Computed values

O on Os–Ir–Os(0001) under +3% strain by the mean of r2SCAN and BEEF-vdW → adsorption energy E_ads of O at 1/4 monolayer -2.90 eV, differential O adsorption energy from 1/4 to 1/2 ML -2.35 eV, E_ads(O) from 1/2 to 1 ML -1.74 eV, ΔWF at 1/4 ML coverage -0.01 eV, perpendicular stretch frequency ν_⊥ of O adatoms at 1/4 ML 467 cm-1, ΔE_swap of the top two layers with O adsorbed 0.029 eV per atom
H₃CH₂Si-OH bond activation by insertion of GaCl by CCSD(T) at the basis limit → E(separated reactants) − E(complex) 32.37 kJ/mol, insertion barrier height 135.80 kJ/mol, E(products) − E(reactants) 23.71 kJ/mol
Ga substituting for Si in plane 4 (site 1, 4 Si neighbors) at the a-Ti₀.₅₀Si₀.₅₀/Si interface, sample 14 by r2SCAN → added volume ΔV from the dopant -0.533 Å3, E_res after dopant removal -2e-05 eV, magnitude of the volume change remaining once the dopant is removed 0.044 Å3
O-doped Ru (101̄5) GB (model 2, interstitial site 2) by r2SCAN → segregation energy per point defect -2.11 eV, GB expansion e_GB 0.429 Å
germanium diffusion via O-Si⁴⁺-O around site 30 in amorphous SiO₂ model A (Si-O-Si bond angles of 127° and 132°) by r2SCAN (CP2K, relaxed, spin orbit: False) → reaction energy ΔE for the diffusion step 1.42 eV
boron diffusion via the Si⁰–Si²⁺–O pathway at the SiO₂/Si(110) interface (model E, entry 30, d(Si–Si) = 2.35 Å, ∠Si–O–Si = 138°, charge q = +1) by HSE06 → reaction energy ΔE for the diffusion step -1.20 eV
the insertion of In(CH3) into H3Si-SiH3 by CCSD(T) at the basis limit → insertion barrier height 114.71 kJ/mol, E(products) − E(reactants) -41.74 kJ/mol, triplet energy of the inserting species relative to its singlet 196.70 kJ/mol
Ar hop via Si(0)-Si(3+)-O (thick Si(001)/SiO₂ interface, model F, entry no. 7, r(Si-Si) = 2.35 Å, θ(Si-O-Si) = 131°) by PET-MAD (a learned potential) → E_f (relative to the atom in c-Si) -6.19 eV
Mo Σ11(113) grain boundary with C at interstitial site 2 by r2SCAN (VASP, on a learned potential's structure, coarse mesh) → segregation energy per point defect -1.94 eV, grain boundary excess energy 1.19 J m-2
a (21-30) grain boundary in Ru by r2SCAN → grain boundary excess energy 1.869 J m-2, GB expansion e_GB 0.314 Å
oxygen on a monolayer of Co on Ni(111) by the mean of r2SCAN and BEEF-vdW → adsorption energy E_ads of O at 1/4 monolayer -2.63 eV, ΔE_swap of the top two layers with O adsorbed 0.064 eV per atom
Σ5(310) boundary in iridium with B occupying interstice 1 and N occupying interstice 2 by LDA (CP2K, on a learned potential's structure) → specific resistance γ_R 0.786 fΩ m²